Calculated properties

r2SCAN+rVV10 predicts that Y3Te4 (Pbam) has a ΔH_f of -1.66 eV/atom.
r2SCAN meta-GGA predicts that AgAl3 (P-1, triclinic) has a ΔH_f of 0.03 eV/atom.
r2SCAN+rVV10 gives Bi2CdSn (I-42d, tetragonal) a ΔH_f of 0.08 eV/atom.
r2SCAN+rVV10 predicts that Cs3Pa3Te8Zr (R-3m, rhombohedral) has a ΔH_f of -1.15 eV/atom.